Simulation summary

Crystal; Symmetry; System; Theory; Remark; Result
Pt5Ga; P2/m; -; r²SCAN; -; "DOS within ~0.4 eV of EF 0.764 states/eV per atom; highest Γ-point phonon frequency of the simulation cell 205.7 cm-1"
YAg₂Si₂; I4/mmm, #139; -; BEEF-vdW; without LO-TO splitting; ω_max(Γ) 482 cm-1
CeZrPd₂Sb₂; C2/m, #12; under uniaxial strain of +3% in the [112̄0] direction; r²SCAN; -; largest local spin magnetic moment μ_spin 0.984 μ_B
AgAuS; P2₁/m, #11; biaxial ε∥ = +2%, (100) plane; SevenNet-l3i5+D3(BJ) (machine-learned potential); -; "strain energy 3.156 meV/atom; mean biaxial stress (tension positive) 1.095 GPa"
CaTi2O5; Pmmn; -; GFN1-xTB (tight binding); doubtful: it relaxed to a cell whose proportions differ from the given one's by over 8%; average volume per atom 9.9 A^3/atom
ScRhNiZn; F4̄3m, #216; -; RPA@r2SCAN; -; ΔHf -0.61 eV atom⁻¹
YAgAs; P6̄m2, #187; -; PBEsol; -; theoretical band-gap energy 0.00 eV
chalcopyrite lithium thioindate; I4̄2d, #122; -; r²SCAN; -; effective mass of electrons 0.32 m_0
MoAlB4; P6/mmm; -0.8% uniaxial strain along [1-100]; PBEsol; -; "DOS within ~0.2 eV of EF 0.376 states/eV per atom; strain energy 0.933 meV/atom; stress along the uniaxial loading direction (positive for tension) -4.397 GPa"
Zr₂TiPd₃Zn₆; Imm2, #44; -; HSE06; -; "DOS within ~0.4 eV of EF 0.363 states/eV per atom; ΔE_mix vs. F4̄3m TiPdZn₂ and F4̄3m ZrPdZn₂ -0.951 meV/atom"
Rb3TeO3F3; R3; -; SevenNet-l3i5 (machine-learned potential); -; "G_Hill 11.66 GPa; aggregate Young's modulus Y (VRH) 30.96 GPa; C11 47.60 GPa; C12 26.80 GPa; C13 22.67 GPa; C33 34.97 GPa"
Ti6PdAu; Pm-3; -; PBEsol; -; bulk modulus 152 GPa
BaCaPd; P2₁/m, #11; -; HISS; -; average volume per atom 38.8 A^3/atom
Si5C; P3m1; on the lattice of Ge5C; MS-PBEl; -; DOS within ~0.2 eV of EF 0.037 states/eV per atom
Mg₂PtCu; P4/mmm, #123; -; HSE06; -; lowest q = 0 optical phonon frequency ν_opt (minus sign if imaginary) -41.36 cm-1
AuAlO₂; Pna2₁, #33; -; PBEsol; -; "lowest q = 0 optical phonon frequency ν_opt (minus sign if imaginary) 45.82 cm-1; average high-frequency dielectric constant 4.610; n∞ (orientational average) 2.147"